the aqueous cleavage of the Nb-N bond of NbO(OH)2-NHNbO(OH)2 (a cluster model of the oxidised surface of a nitride of Nb) by H2O2 (keeping its O-O bond), 3 further explicit waters, etchant at 1 mol/L, a path on which the metal first binds the new group / ωB97M-V/SMD//B3LYP-D4 (remark: this method missed its lab check; in ωB97M-V/SMD it lies below a neighboring minimum, so is no barrier from that side; includes the metal's uptake of water; the metal may hold too few waters; forms with a further bridge, which can be much lower, were left out) / Gibbs energy of the second transition state relative to the separated reactants (H transfer, 25 °C) -42.9 kJ/mol
reaction RhCp(CO)2(g) + 1/2 H2(g) → Rh(s) + CpH(g) + 2 CO(g) / optB88-vdW//rev-vdW-DF2 (remark: this method missed its lab check, putting depositions too far uphill) / electronic reaction energy 1.27 eV / reaction free energy with each gas at 1 bar (200 °C) 0.17 eV / reaction free energy with each gas at 1 bar (300 °C) -0.05 eV / reaction free energy with each gas at 1 bar (400 °C) -0.26 eV
Cu₂O(100) with bridging OH at an areal density of 5.6/nm², standing in for copper's native oxide, reaction Hf(NMe2)4 → Hf(NMe2)3* + NMe2* (Hf(NMe2)4 = tetrakis(dimethylamido)hafnium) at a full inhibitor layer of aniline (bound by aniline + OH* → C6H6N* + H2O; 4.2 per nm²), less one molecule per cell,, A = 1.43 nm² per cell / rev-vdW-DF2//r²SCAN+rVV10 (remark: not checked against measurements; the top may be a constrained point on the way into the layer) / transition-state energy (relative to the separated reactants) 1.54 eV
amorphous In-Ga-Zn oxide (In:Ga:Zn = 2:1:2), In atom (neighbours O at 2.07, 2.10, 2.14, 2.16 and 2.24 Å; nearest metal In at 3.28 Å; 3.49 Å from the defect) at an O vacancy (charge +1; the missing O was bonded to 2 In, 1 Ga and 1 Zn; nearest metals Zn at 1.9 Å, In at 2.2 Å, Ga at 2.4 Å, In at 2.6 Å and Zn at 3.1 Å) / HSE06 on r²SCAN geometries (remark: a learned potential made the glass; it may ionize in a larger cell; this form is never the stable one in HSE06) / net s spin on the atom (in its PAW sphere) 0.004 electrons / net p spin on the atom (in its PAW sphere) 0.000 electrons / net d spin on the atom (in its PAW sphere) 0.001 electrons
an S vacancy near the interface of amorphous SiO2 on monolayer MoS2, 1.5 Å into the monolayer MoS2 from interface 1 / r²SCAN+rVV10 (remark: one site in one model; shallow levels aren't counted; includes a wider rearrangement of the stack; a broken-symmetry spin state) / stable charge with the Fermi level at the VBM of monolayer MoS2 0.00 e / stable charge with the Fermi level at the CBM of monolayer MoS2 -1 e
orthorhombic PtSi(101) surface [No. 62], outer planes as cut: Si/Si/Si/Pt at depths of 0.0/0.8/1.5/1.6 Å, axes: 5.7 × 3.6 × 6.0 Å / optB88-vdW//rev-vdW-DF2 (remark: not checked against measurements) / surface energy (at mid-range chemical potentials) 1.6 J/m2
aqueous-phase ligand exchange equilibrium [In(H₂O)₆]³⁺ + CH₄N₂S ⇄ [In(CH₄N₂S)(H₂O)₅]³⁺ + H₂O, ligand, in any protonation state: thiourea / ωB97M-V/SMD//B3LYP-D4 with 12 explicit outer waters plus a DLPNO-CCSD(T) correction found without them (remark: the same calculation in ωB97M-V/SMD missed its lab check; the method's mean absolute error on like measurements is 2.3 log units; a structure keeps a stray imaginary mode) / log10 of the binding constant at 25 °C 1.0
Sc,Ta co-doped antipolar orthorhombic Pbca HfO₂ with 12.5% Sc and 12.5% Ta on the cation sites, unstressed, disorder represented by a single Hf₂₄Sc₄Ta₄O₆₄ quasirandom cell / HSE06 on r²SCAN+rVV10 geometries (remark: not checked against measurements) / highest filled level relative to the polar Pca21 phase's (aligned at the anions) -0.09 eV / lowest empty level relative to the polar Pca21 phase's (aligned at the anions) -0.13 eV